Simulation summary

Within r2SCAN-L, LaPt2Y (Amm2) is found to have a density of states within about 0.2 eV of the Fermi energy of 0.687 states/eV per atom and an average Fermi velocity of 4.651 10⁵ m/s.
Within GGA-PBEsol, a (100)-oriented surface of Bi2Mg4N (I4/mmm) (10.9 Å slab) is found to have a density of states within about 0.2 eV of the Fermi energy of 0.381 states/eV per atom.
A (100)-oriented surface of As3Pd4Sr2 (I-4m2) (8.5 Å slab) was studied in DFT-LDA (remark: doubtful), where its density of states within about 0.2 eV of the Fermi energy equals 0.505 states/eV per atom.
Within vdW-DF2, the (100) surface of MnFe2Pt8 (C2/m) (13.3 Å film) is found to have a density of states within about 0.2 eV of the Fermi energy of 1.051 states/eV per atom, a spin polarisation of the electronic states near the Fermi level of -14.00 % and a highest spin moment of any atom of 3.623 Bohr magnetons.
Within HSE, a (001)-oriented surface of CoPdY4 (C2/c) (10.2 Å slab) is found to have a density of states within about 0.2 eV of the Fermi energy of 0.766 states/eV per atom.
Within GGA-PBEsol, a (010)-oriented surface of Mo2TaW (Immm) (11.2 Å slab) is found to have a density of states within about 0.2 eV of the Fermi energy of 0.726 states/eV per atom.
The (100) surface of Zr2PtNi2 (P4/mbm) (10.3 Å film) was studied in r²SCAN, where its density of states within about 0.2 eV of the Fermi energy equals 0.698 states/eV per atom.
Within r²SCAN, a (11-20)-oriented surface of CInZr6 (R-3) (12.8 Å slab) is found to have a density of states within about 0.2 eV of the Fermi energy of 1.008 states/eV per atom.